| crystal | system | method | remark | QCC C_Q for In-115 [MHz] |
|---|---|---|---|---|
| InGaZnO<sub>4</sub> (amorphous, low density, 5.53 g/cm³) | In atom (bonded to 5 O at 2.06 to 2.24 Å), non-defective cell, melt-quench realization 6 | LAK on r2SCAN geometries | such values missed their lab check, which had only other elements; a learned potential made the glass | 174 |